First-principles data

4H-SiC (P63mc), Be on Si's site next to vanadium (V, which isn't a vacancy) on Si's site, in its lowest form at each charge by r2SCAN (remark: not checked against measurements) → lowest principal value of the defect elastic dipole, q = -2, Fermi energy at the valence-band maximum (expansion positive) 1.8 eV, middle principal elastic dipole moment at charge -2, Fermi level at VBM (sign convention: positive expands the crystal) 4.3 eV, elastic dipole tensor, max. principal value (q = -2, EF at VBM, > 0 for expansion) 6.3 eV
corundum (alumina), Hf_{Al}–La_{Al} pair, lowest-energy configuration for each charge state by r2SCAN (remark: the supercell may bias an open shell's anisotropy; not checked against measurements) → P_min (q = 0), lowest principal value of the elastic dipole tensor Pij (P > 0 for expansion) 32.1 eV, second-largest principal component of the elastic dipole tensor for charge state 0 (positive if the defect expands the lattice) 57.5 eV, largest eigenvalue of the defect force-dipole tensor at charge 0 (positive when the defect expands the lattice) 57.5 eV